According to rev-vdW-DF2, the band of the Si-O stretch of OH bonded to Si (mixed with the motion of the slab's own bonds; the lower in wavenumber of 2 such; one mode per cell) at the reacting site before the step O-H* + O-MoOCl3* → (O)2MoOCl2* + HCl (earlier: MoOCl4 binds at O-H and loses Cl as HCl) on amorphous SiO2 with 4.1 OH/nm² (cell area 1.5 nm²) (remark: not checked against measurements; one small patch, and a learned potential made the glass) has an IR band intensity per simulation cell (electric field along the surface normal) of 9.6 km/mol.